With PBEsol, we obtain for AgCuTi$_{2}$Zr$_{2}$ [P4mm] a polycrystalline transverse sound velocity of 2.495 km/s and a Debye temperature from elastic constants of 320.1 K. With MACE-MPA-0 (machine-learned potential), we obtain for Hg$_{4}$Mg$_{2}$S$_{2}$TeSe$_{3}$ [Cm] a polycrystalline transverse sound velocity of 1.457 km/s and a Debye temperature from elastic constants of 158.2 K. Calculations on GaAlHf$_{4}$S [P$\bar{1}$] with PET-OMAD-S (machine-learned potential) yield a polycrystalline transverse sound velocity of 2.430 km/s and a Debye temperature from elastic constants of 304.2 K. Calculations on Al$_{4}$GaP$_{2}$As$_{3}$ [R3m] with PBEsol yield a polycrystalline transverse sound velocity of 3.481 km/s and a Debye temperature from elastic constants of 412.4 K. Calculations on Sc2TaNbO8 [Immm] with PBEsol yield a polycrystalline transverse sound velocity of 4.025 km/s and a Debye temperature from elastic constants of 587.7 K. Calculations on Pd$_{4}$Ti$_{4}$ZrHf$_{3}$ [I4mm] with PET-OMat-S (machine-learned potential) yield a polycrystalline transverse sound velocity of 2.276 km/s and a Debye temperature from elastic constants of 290.2 K. Calculations on Ga$_{4}$P$_{2}$SbAs [Pm] with HSE06 yield a polycrystalline transverse sound velocity of 3.117 km/s and a Debye temperature from elastic constants of 362.3 K. Calculations on Pt$_{7}$NiZr [Fmm2] with SevenNet-0 (machine-learned potential) yield a polycrystalline transverse sound velocity of 1.521 km/s and a Debye temperature from elastic constants of 204.9 K. Calculations on Ag$_{2}$Zn$_{2}$Cd$_{6}$Sr [Amm2] with PBEsol yield a polycrystalline transverse sound velocity of 1.500 km/s and a Debye temperature from elastic constants of 182.3 K. Calculations on Pb$_{4}$IrCo$_{3}$Nb$_{4}$ [P$\bar{4}$3m] with PBEsol yield a polycrystalline transverse sound velocity of 2.297 km/s and a Debye temperature from elastic constants of 289.8 K. With HSE06, we obtain for BaSrScTiO6 [F-43m] a polycrystalline transverse sound velocity of 4.084 km/s and a Debye temperature from elastic constants of 572.9 K. With PBEsol, we obtain for LiRbH$_{2}$Br$_{4}$ [I222] a polycrystalline transverse sound velocity of 1.304 km/s and a Debye temperature from elastic constants of 145.2 K. With r²SCAN, we obtain for Ga$_{2}$ScY$_{3}$Se$_{6}$ [Cm] a polycrystalline transverse sound velocity of 2.379 km/s and a Debye temperature from elastic constants of 272.0 K. Calculations on TaTi2Nb12 [I4/m] with PBEsol yield a polycrystalline transverse sound velocity of 1.956 km/s and a Debye temperature from elastic constants of 254.9 K. With MACE-MPA-0+D3(BJ) (machine-learned potential), we obtain for Hg$_{3}$Mg$_{2}$CaO$_{6}$ [C2/m] a polycrystalline transverse sound velocity of 1.903 km/s and a Debye temperature from elastic constants of 260.7 K. With HSE06, we obtain for Mg2AlNb6C3 [Cm] a polycrystalline transverse sound velocity of 3.973 km/s and a Debye temperature from elastic constants of 529.2 K.